First-principles data

At the TPSS level, palladium diselenide [Pbca] (remark: doubtful: it includes the strain energy of another functional's geometry) shows an energy relative to the pyrite structure of -0.120 meV/atom.